Computed values

LDA gives PtPdAlZn (Fmmm, No. 69) a density of states within about 0.4 eV of the Fermi energy of 0.305 states/eV per atom.

PBEsol+D3(BJ) gives Cd$_2$SSe (P3m1, No. 156) a computed band gap of 0.54 eV.

LAK predicts that a (0001)-oriented surface of Ba$_3$GaN$_3$ (P6$_3$/m, No. 176) (5.7 Å thick) has an ionization potential (IP) of 2.79 eV.

optB86b-vdW gives Si substituting for Al in WOs$_2$Al (Fm-3m, No. 225) (substituted fraction x = 1/8) a density of states within about 0.4 eV of the Fermi energy of 0.596 states/eV per atom.

PET-OMat-S (machine-learned potential) predicts that a (110)-oriented surface of MoRu (Pm-3m, No. 221) (11.0 Å thick) (remark: doubtful: the cells may differ in a second way, such as a distortion that only some of them made, so their differences needn't come from the stated change) has an E$_{surf}$ of 1.56 J/m^2.

HSE06 gives a sheet of Ge3H (with F for the outermost H) a computed lowest direct band-gap energy E$_{dir}$ of 0.931 eV.

PBEsol predicts that Y$_2$AlGaO$_6$ (R3, No. 146) has a bulk modulus B$_0$ of 151 GPa.

BLYP predicts that zinc blende tantalum carbide has a density of states within about 0.4 eV of the Fermi energy of 0.391 states/eV per atom.

PBEsol gives Ti$_3$SiO$_8$ (C222, No. 21) a m$_e$* of 0.80 m_0.

CHGNet 0.3.0 (machine-learned potential) predicts that a (101)-oriented surface of thallium gallium telluride (I4/mcm, No. 140) (7.9 Å thick) has an E$_{surf}$ of 0.09 J/m^2.

RPBE predicts that Al$_6$InGeP$_6$As$_2$ (P1, No. 1) (dopant pair: middle) (remark: doubtful) has a total spin moment m$_s$ of the cell of 0.262 Bohr magnetons and a largest atomic spin magnetic moment of 0.018 Bohr magnetons.

MACE-MPA-0 (machine-learned potential) gives LaSc$_4$AlN$_6$ (C2/m, No. 12) a V/N of 12.2 Å³ per atom.

PBEsol predicts that a neutral Ge-on-Sn antisite in SnGe$_2$SeTe$_2$ (Cm, No. 8) (24-atom simulation cell, with respect to the elemental phases) has a ΔE$_f$ of 0.40 eV.

r2SCAN predicts that the (11-20) surface of CdHgSTe (R3m) (8.9 Å film) has a CBM depth below vacuum of 4.33 eV.

vdW-DF-cx gives a (0001)-oriented surface of hcp copper (P6$_3$/mmc, No. 194) (12.6 Å thick) an E$_{vac}$ − E$_F$ of 4.91 eV. Measurements on Cu (Fm-3m) find a work function of 4.4 eV (solid, thermionic emission).

MACE-MPA-0+D3(BJ) (machine-learned potential) predicts that a two-dimensional (2D) nanosheet of 3R-indium monoselenide (2L) has a cleaving energy of 0.29 J/m^2.